MgO [No. 225], P_{O} defect, charge +1, spin 1, about D3d symmetry, nucleus: Mg with 5 O at 1.93 to 2.15 Å and 1 P at 2.35 Å, 2.35 Å from the atom with the most spin, mean of 6 alike | HSE06 (remark: the isotropic part lacks core polarization) | isotropic part of the ²⁵Mg hyperfine tensor -1.67 MHz | anisotropic ²⁵Mg hyperfine coupling constant b (A∥ = a + 2b) -0.77 MHz